DFT (r2SCAN) run on Y2Ni3Si5 [Ibam, no. 72] finished: formation energy per atom = -0.81 eV/atom
DFT (r2SCAN) run on Te2O5 [P21, no. 4] finished: formation energy per atom = -1.00 eV/atom
r2SCAN+rVV10 run on La2ZnBi4 [P-4m2] finished: formation energy per atom = -0.78 eV/atom
DFT (PBEsol) run on cubic perovskite BaNbO3 [Pm-3m, no. 221] finished: formation energy per atom = -2.96 eV/atom